* Al<sub>4</sub>Pt<sub>3</sub>IrCa<sub>2</sub> in P-4m2, point defect Ne<sub>i</sub><sup>×</sup>, calculated in a cell of 30 atoms: r2SCAN largest shift of a host atom 0.251 Å
* Al<sub>4</sub>Ni<sub>3</sub>Rh in P4/mmm, (110)-oriented surface, 10.2 Å thin film: BLYP (remark: doubtful: it includes the strain energy of another functional's geometry) surface energy 1.05 J/m2
* GaZr<sub>2</sub>Sb<sub>3</sub> in P-4m2, point defect V<sub>Sb</sub><sup>×</sup> (9-fold site), 24-atom supercell, elemental reference states: PBEsol defect formation energy 3.12 eV
* ordered In<sub>0.8</sub>Ga<sub>0.2</sub>As<sub>0.6</sub>Sb<sub>0.4</sub> in R3m, (11-20)-oriented surface, 6.6 Å thin film: HSE06 theoretical smallest direct gap 1.086 eV
* Zr<sub>2</sub>ScP in Cmcm: PET-MAD-S 1.6 (machine-learned potential) (remark: without LO-TO splitting) top optical phonon 314 cm-1
* Ba<sub>3</sub>SeO<sub>6</sub> in R-3, point defect Cs<sub>Ba</sub> (6-fold site), 1 out of 9: mBEEF substitution energy 4.95 eV
* ZnAuHf<sub>4</sub>C<sub>2</sub> in P-6m2, (11-20)-oriented surface, 8.1 Å thin film: r2SCAN surface energy 2.03 J/m2
* Ni<sub>4</sub>Zr<sub>2</sub>HfGe<sub>2</sub>Si<sub>2</sub> in Immm: HSE06 volume 14.4 Å³/atom